First-principles data

## NiAl(110) deposited on orthorhombic perovskite-structured SrHfO₃(001)
r2SCAN+rVV10 results
remark: this method failed a lab check: a work of adhesion's change between two substrates
work of separation: 1.55 J/m²
work of adhesion (at most twice the metal's surface energy): 1.55 J/m²
contact angle: 103 degrees

## vertical MoₓW₁₋ₓS₂ (x = 0.25)/PtS₂ heterostructure of monolayers
r2SCAN+rVV10 with HSE06 band edges results
remark: this method failed a lab check: barrier for holes
hole barrier from the lower sheet into the upper: -0.929 eV

## Fm-3m MgSe(100) on Fm-3m YN(100)
r2SCAN+rVV10 with HSE06 band edges results
valence offset (film less substrate): -0.725 eV
conduction offset (film less substrate): 0.747 eV

## R-3m Ba2PCl(0001) on F-43m GaAs(111)B
r2SCAN+rVV10 with HSE06 band edges results
valence offset (film less substrate): -0.359 eV
conduction offset (film less substrate): 0.150 eV

## orthorhombic SnGa₂MgN₄ (Pmn2₁)
r2SCAN+rVV10 results
bulk modulus: 165 GPa

## Cu₃TaSe₄(110) deposited on BaSnO₃(110), fit 2
r2SCAN+rVV10 results
work of separation: 1.05 J/m²
shortest distance across: 1.94 Å
interface dipole: 1.50 eV

## BiW on amorphous HfO2
r2SCAN with HSE06 band edges results
remark: a learned potential made the glass; doubtful
hole barrier: 3.68 eV

## SrBiO₃(10-1) deposited on AlInAs₂(112) [zincblende (110)], fit 4
r2SCAN+rVV10 results
work of separation: 1.93 J/m²
shortest distance across: 1.74 Å
interface dipole: -0.550 eV

## Pd(111) deposited on B-type pentoxide-structured Nb₂O₅(110)
r2SCAN+rVV10 with HSE06 band edges results
electron barrier: 1.68 eV

## Fm-3m BaO(100) on Pnnm OsSb2(010)
r2SCAN+rVV10 with HSE06 band edges results
valence offset (film less substrate): -0.0958 eV
conduction offset (film less substrate): 2.25 eV

## Al₀.₇₅Ga₀.₂₅As₀.₉₃₇₅P₀.₀₆₂₅–AlAs heterointerface on a (110) GaAs substrate
HSE06+SOC results
electron barrier from the first layer into the second: -0.120 eV
hole barrier from the first layer into the second: 0.114 eV
calculated first layer's gap: 1.97 eV
calculated second layer's gap: 1.97 eV

## Ag₂SO₄(001)/CdF₂(111) heterostructure
r2SCAN+rVV10 with HSE06 band edges results
valence offset (film less substrate): 2.89 eV
conduction offset (film less substrate): 0.829 eV

## NiTe₂(0001) deposited on tetragonal MoO₂(101)
r2SCAN+rVV10 results
work of separation: 0.941 J/m²
shortest distance across: 2.78 Å

## XeIF₇(112)/Cu₂O(110) heterostructure
r2SCAN+rVV10 with HSE06 band edges results
valence offset (film less substrate): -2.46 eV
conduction offset (film less substrate): 0.285 eV

## Bi on top of BAs(110)
r²SCAN results
interface energy: 1.16 J/m²

## CdF₂(111)/hexagonal BN(0001) heterostructure
r2SCAN+rVV10 with HSE06 band edges results
valence offset (film less substrate): -2.56 eV
conduction offset (film less substrate): -2.85 eV

## Sr on top of ZnS(001)
r²SCAN results
interface energy: -4.12 J/m²

## P21/c Pb2O3(100) on Fm-3m Rb2S(110)
r2SCAN+rVV10 results
work of separation: 0.832 J/m²
shortest distance across: 2.68 Å
interface dipole: 0.981 eV

## Sr(0001) deposited on Cu(100), fit 2
r2SCAN+rVV10 results
work of separation: 1.98 J/m²
shortest distance across: 2.76 Å
contact potential: -1.79 eV

## Cmcm TlI(001) on Pm-3m SrTiO3(110)
r2SCAN+rVV10 with HSE06 band edges results
valence offset (film less substrate): 1.35 eV
conduction offset (film less substrate): 0.260 eV

## LaTaO₄(001)/La₃TaO₇(001) heterostructure
r2SCAN+rVV10 with HSE06 band edges results
valence offset (film less substrate): -0.558 eV
conduction offset (film less substrate): -0.487 eV

## Ta₂C(0001) deposited on Ca₂Al₂O₅(110)
r2SCAN+rVV10 results
remark: this method failed a lab check: work of separation
work of separation: 1.47 J/m²

## monoclinic Sn₂Zn₂AsP₃ (C2)
r²SCAN results
shear modulus: 42 GPa
Young's modulus: 104 GPa

## Cu(111) deposited on Si(110), fit 4
r2SCAN+rVV10 results
remark: this method failed a lab check: work of separation
work of separation: 2.85 J/m²

## P63/mmc V2AlC(0001) on Fm-3m Au(111), fit 2
r2SCAN+rVV10 results
work of separation: 4.27 J/m²
shortest distance across: 2.71 Å
contact potential: -0.379 eV

## Cu(111) deposited on TiO₂(110) (brookite type)
r2SCAN+rVV10 results
remark: this method failed a lab check: a work of adhesion's change between two substrates
work of separation: 0.770 J/m²
work of adhesion (at most twice the metal's surface energy): 0.767 J/m²
contact angle: 126 degrees

## As₂Se₃(010)/BaSnO₃(110) heterostructure, fit 2
r2SCAN+rVV10 with HSE06 band edges results
valence offset (film less substrate): 2.15 eV
conduction offset (film less substrate): 1.53 eV

## ScNi₂(100) deposited on tetragonal HfO₂(100), fit 3
r2SCAN+rVV10 results
remark: this method failed a lab check: work of separation
work of separation: 2.06 J/m²

## Pb(111) deposited on TiO2-terminated cubic perovskite-structured BaTiO₃(001)
r2SCAN+rVV10 with HSE06 band edges results
electron barrier: 0.0196 eV

## AlSb(110)/BaCeO₃(010) heterostructure, fit 4
r2SCAN+rVV10 with HSE06 band edges results
valence offset (film less substrate): 2.52 eV
conduction offset (film less substrate): 0.173 eV

## 211 MAX phase AlNb₂C
r²SCAN results
magnetic moment: 0.0 μB per atom

## Sc₄C₃(100)/CaMoO₄(001) heterostructure
r2SCAN+rVV10 with HSE06 band edges results
valence offset (film less substrate): 4.61 eV
conduction offset (film less substrate): 0.759 eV